DFT results

Al₄Ta₃C₆ [R-3m] was studied in r²SCAN, where its average DOS within approximately ±0.4 eV of the Fermi level equals 0.195 states/eV per atom.
Within GGA-PBE, InAgO [Cmme] is found to have an average DOS within approximately ±0.4 eV of the Fermi level of 0.126 states/eV per atom.